DFT results

r2SCAN predicts that interstitial H near the Al2O3/Al0.25Ga0.75N(0001) interface (4.8 Å inside the amorphous Al2O3 from interface 1, where it meets the Ga face (0001) of Al0.25Ga0.75N, charge +1 geometry bonded to 1 O, charge -1 geometry bonded to 1 Al) (remark: one site in one model; a metastable level in HSE06; the H stays a proton, with its electrons on the stack's own atoms; the same calculation in HSE06 missed its lab check) has an Et − Ev (0/-1), Al0.25Ga0.75N of 1.24 eV. TASK gives a Si dangling bond (backed by three N) with P in place of the Si near the interface of Si3N4 on the polar faces of Al0.25Ga0.75N (1.0 Å into the amorphous Si3N4 from interface 2, the N face, (000-1), of Al0.25Ga0.75N against Si3N4) (remark: one site in one model; the defect moves or rebonds away from this site; the same calculation in HSE06 missed its lab check) an Et − Ev (+2/0), Al0.25Ga0.75N of 1.40 eV. HISS gives a Ga dangling bond (backed by three N) with added SH near the interface of SiO2 on the polar faces of Al0.25Ga0.75N (0.6 Å into the Al0.25Ga0.75N from interface 1, the metal face, (0001), of Al0.25Ga0.75N against SiO2) (remark: one site in one model; a lower structure may be missing; the passivant also bonds to other atoms; the passivant doesn't stay bonded at the defect; the defect moves or rebonds away from this site; a nearby site is lower; a lower state of another sort isn't counted; its depth differs with its charge; the same calculation in HSE06 missed its lab check) an Et − Ev (+1/0), Al0.25Ga0.75N of 1.64 eV.